Computed values

Task: estimate the r²SCAN+rVV10 result for hexagonal Tc(0001) with a cubic Co<sub>2</sub>MnSi(111) overlayer.
Answer: work of separation (WoS) 4.59 J m⁻², shortest film–substrate distance 2.31 Å and Φ(Co<sub>2</sub>MnSi) − Φ(Tc) 0.60 eV

Q: What does r²SCAN+rVV10 give for cubic Cu<sub>3</sub>TaSe<sub>4</sub>(110) with a cubic Lu<sub>2</sub>O<sub>3</sub>(110) overlayer?
A: The work of separation (WoS) is 0.92 J m⁻², the shortest film–substrate distance is 1.85 Å and the interface dipole barrier is -1.07 eV.

Q: What does r²SCAN+rVV10 give for P4/mmm TiAl(101) on Pm-3n Nb3Sn(111)?
A: The work of separation (WoS) is 3.30 J m⁻², the shortest film–substrate distance is 2.60 Å and the Φ(TiAl) − Φ(Nb<sub>3</sub>Sn) is 0.68 eV.

Task: estimate the r²SCAN+rVV10 result for orthorhombic YF<sub>3</sub>(010) with an orthorhombic Ag<sub>2</sub>GeS<sub>3</sub>(110) overlayer.
Answer: work of separation (WoS) 0.28 J m⁻², shortest film–substrate distance 1.92 Å and interface dipole barrier 0.42 eV

Q: What does r²SCAN+rVV10 give for tetragonal HgI<sub>2</sub>(001) with a rhombohedral GeTe(11-20) overlayer?
A: The work of separation (WoS) is 0.29 J m⁻², the shortest film–substrate distance is 3.56 Å and the interface dipole barrier is 0.00 eV.

Q: What does r²SCAN+rVV10 give for Pm-3m LaPd3(111) on R-3 CaPtF6(01-12) (remark: this method failed a lab check: work of separation)?
A: The work of separation (WoS) is 2.37 J m⁻².

Q: What does r²SCAN+rVV10 give for Pnma Cr3C(011) on Fddd Sc2Se3(001) (remark: this method failed a lab check: work of separation)?
A: The work of separation (WoS) is 2.02 J m⁻².

Q: What does r²SCAN+rVV10 give for cubic AlP(110) with a hexagonal YCuO<sub>2</sub>(10-10) overlayer?
A: The work of separation (WoS) is 1.17 J m⁻², the shortest film–substrate distance is 1.79 Å and the interface dipole barrier is -1.43 eV.

Task: estimate the r²SCAN+rVV10 result for tetragonal Ca<sub>2</sub>ZnN<sub>2</sub>(001) with an orthorhombic LaRh(010) overlayer (remark: this method failed a lab check: work of separation).
Answer: work of separation (WoS) 0.93 J m⁻²

Task: estimate the r²SCAN+rVV10 result for cubic LaNi<sub>2</sub>(110) with a hexagonal WC(10-10) overlayer.
Answer: work of separation (WoS) 4.03 J m⁻², shortest film–substrate distance 1.83 Å and Φ(WC) − Φ(LaNi<sub>2</sub>) 2.65 eV

Task: estimate the r²SCAN+rVV10 result for tetragonal Sr<sub>4</sub>As<sub>2</sub>O(001) with an orthorhombic GeSe(001) overlayer.
Answer: work of separation (WoS) 0.83 J m⁻², shortest film–substrate distance 2.38 Å and interface dipole barrier 0.82 eV

Task: estimate the r²SCAN+rVV10 result for Rh(001) on BeAl2O4(100) (olivine structure) (remark: this method failed a lab check: a work of adhesion's change between two substrates).
Answer: interfacial cleavage energy 2.06 J m⁻², W<sub>ad</sub> (capped at 2γ_metal) 2.06 J m⁻² and θ<sub>c</sub> 109 °

Task: estimate the r²SCAN+rVV10 result for Sn(100)/CoSi(110).
Answer: interfacial cleavage energy 1.50 J m⁻², θ<sub>c</sub> 0 ° and interface spacing 1.62 Å

Task: estimate the r²SCAN+rVV10 result for a bilayer of ZrTiTe<sub>4</sub> (remark: this method failed a lab check: work of separation).
Answer: reversible work of separation per unit interface area 0.341 J m⁻²

Q: What does r²SCAN+rVV10 give for orthorhombic BaTiO<sub>3</sub>(010) with a cubic GaAs(110) overlayer?
A: The work of separation (WoS) is 1.14 J m⁻², the shortest film–substrate distance is 1.97 Å and the interface dipole barrier is 1.65 eV.

Task: estimate the r²SCAN+rVV10 result for Cr(110)/YSi(111).
Answer: interfacial cleavage energy 3.12 J m⁻², W<sub>ad</sub> (capped at 2γ_metal) 3.12 J m⁻², θ<sub>c</sub> 90 ° and interface spacing 2.05 Å

Q: What does r²SCAN+rVV10 give for triclinic In<sub>4</sub>Sn<sub>3</sub>O<sub>12</sub>(001) with a monoclinic Al<sub>2</sub>Ge<sub>2</sub>O<sub>7</sub>(100) overlayer?
A: The work of separation (WoS) is 1.45 J m⁻², the shortest film–substrate distance is 1.75 Å and the interface dipole barrier is 2.20 eV.

Q: What does r²SCAN+rVV10 give for Ia-3 Lu2O3(110) on F-43m AlSb(110)?
A: The work of separation (WoS) is 0.86 J m⁻², the shortest film–substrate distance is 1.77 Å and the interface dipole barrier is -2.08 eV.

Q: What does r²SCAN+rVV10 give for Pm-3m TmMg(110) on Pmmn Ag3Sn(100)?
A: The work of separation (WoS) is 2.25 J m⁻², the shortest film–substrate distance is 2.81 Å and the Φ(TmMg) − Φ(Ag<sub>3</sub>Sn) is -0.67 eV.

Q: What does r²SCAN+rVV10 give for tetragonal TiAl<sub>3</sub>(001) with a monoclinic Ni<sub>3</sub>Sn<sub>4</sub>(001) overlayer?
A: The work of separation (WoS) is 2.81 J m⁻², the shortest film–substrate distance is 2.34 Å and the Φ(Ni<sub>3</sub>Sn<sub>4</sub>) − Φ(TiAl<sub>3</sub>) is 0.08 eV.

Q: What does r²SCAN+rVV10 give for Ca(001)/ScN(001) (remark: this method failed its lab check)?
A: The interfacial cleavage energy is 0.89 J m⁻², the W<sub>ad</sub> (capped at 2γ_metal) is 0.89 J m⁻² and the θ<sub>c</sub> is 52 °.

Task: estimate the r²SCAN+rVV10 result for orthorhombic ZnSb(010) with a tetragonal Ba<sub>2</sub>ZnN<sub>2</sub>(001) overlayer.
Answer: work of separation (WoS) 0.57 J m⁻², shortest film–substrate distance 3.47 Å and interface dipole barrier -1.93 eV

Task: estimate the r²SCAN+rVV10 result for Fm-3m GeTe(100) on I4/m Ga2Te5(121).
Answer: work of separation (WoS) 0.44 J m⁻², shortest film–substrate distance 2.55 Å and interface dipole barrier -0.76 eV

Q: What does r²SCAN+rVV10 give for cubic Dy<sub>2</sub>O<sub>3</sub>(110) with a hexagonal Hf<sub>2</sub>S(0001) overlayer (remark: this method failed a lab check: work of separation)?
A: The work of separation (WoS) is 1.78 J m⁻².